AlGa$_{3}$Se$_{6}$ (Cm, no. 8) by PET-MAD-S 1.6 (machine-learned potential) -> bulk modulus 29 GPa
fluorite-type PtSn$_{2}$, vanadium-for-tin substitution, 1-in-16 replacement by DFT-r2SCAN (remark: doubtful) -> substitution energy 0.2 eV
Mo$_{6}$Nb (R$\bar{3}$, no. 148), neutral niobium monovacancy (V$_\text{Nb}$), supercell size: 35 atoms by DFT-PBEsol -> density of states within about 0.4 eV of the Fermi level 0.637 states/eV per atom
CrNbTe$_{5}$ (010) (P2$_{1}$/m, no. 11), 9.3 Å thick film by HISS (remark: doubtful) -> ionization energy 5.3 eV
At (Cmce), sheet, 1 layer by rVV10 -> cleavage energy 0.3 J/m²
(010) Y4AlCl5 surface (C2/m), 5.6 Å film by DFT-HSE06 -> calculated band gap 0.0 eV
melilite-type Ba$_{2}$CuGe$_{2}$O$_{7}$ (100), 4.2 Å thick film by SOGGA -> ionization energy 4.5 eV
CdO$_{5}$SiSn (C2/c, no. 15), gallium-for-silicon substitution (Ga$_\text{Si}$), 1-in-4 replacement by AM05 -> net spin moment of the cell 0.999 μB, largest spin moment on one atom 0.189 μB
Al$_{4}$Co$_{2}$CuRu (P4/mmm, no. 123) by optB88-vdW -> density of states within about 0.4 eV of the Fermi level 0.354 states/eV per atom
Pt3Zn2, (0001) film, about 11 Å thick ({111} on the underlying cubic axes), with Ir for the outermost Pt by DFT-PBEsol -> density of states within about 0.2 eV of the Fermi level 0.811 states/eV per atom
FeGa$_{6}$Y$_{2}$ (111) (Fm$\bar{3}$m, no. 225), 14.8 Å thick film by DFT-HSE06 (remark: doubtful: it includes the strain energy of another functional's geometry) -> surface energy 0.9 J/m²
IrO2 (Pa-3), Co substituting for Ir, 1 in 16 by DFT-PBEsol -> density of states within about 0.4 eV of the Fermi level 0.611 states/eV per atom
CMoTi (R3m, no. 160), neutral carbon monovacancy (V$_\text{C}$) (site 2 of 2), supercell size: 24 atoms by DFT (LDA) -> density of states within about 0.4 eV of the Fermi level 0.768 states/eV per atom
Ag$_{5}$LaZn$_{7}$ (C2, no. 5), neutral silver monovacancy (V$_\text{Ag}$) (site 1 of 3), pure-element reservoirs, 26-atom supercell by PET-OMat-S (machine-learned potential) -> formation energy 0.4 eV
AsCa$_{2}$H (100) (P4/nmm, no. 129), 10.9 Å thick film by SCAN+rVV10 -> ionization energy 3.1 eV
AsGeRu$_{2}$Sr (I4mm, no. 107), neutral arsenic monovacancy (V$_\text{As}$), pure-element reservoirs, 25-atom supercell by PET-OMAD-S (machine-learned potential) -> formation energy 4.8 eV
As$_{2}$BaCdSr (Cmc2$_{1}$, no. 36) by CHGNet 0.3.0+D3(BJ) (machine-learned potential) -> volume 30 Å³ per atom
Cr$_{2}$Mn, (0001) thin film, parent-cubic {111} orientation, thickness of about 12 Å, with replacement of the outermost chromium by vanadium by DFT-PBEsol -> density of states within about 0.2 eV of the Fermi level 1.076 states/eV per atom
Ti2Co2Cu (P4/mbm) by DFT-r2SCAN -> density of states within about 0.2 eV of the Fermi level 0.756 states/eV per atom
AlIn$_{7}$P$_{8}$ (Fmm2, no. 42), neutral indium monovacancy (V$_\text{In}$) (site 2 of 3), pure-element reservoirs, 32-atom supercell by mBEEF (remark: doubtful: it includes the strain energy of another functional's geometry) -> formation energy 4.9 eV
IrRu$_{5}$ (10$\bar{1}$0) (P$\bar{6}$2m, no. 189), 4.0 Å thick film by DFT-HSE06 (remark: doubtful: it includes the strain energy of another functional's geometry) -> surface energy 3.4 J/m²
Ga$_{2}$Pt$_{4}$Sr (001) (P4$_{2}$/mnm, no. 136), 10.0 Å thick film by DFT-PBEsol -> surface energy 1.6 J/m²
Y3PdZn3Ge2 (P-62m), (10-10) surface, 5.9 Å film by DFT-r2SCAN -> surface energy 1.5 J/m²
LaO$_{4}$Y (Cm, no. 8) by EV93 (remark: doubtful) -> electron effective mass 1.93 electron masses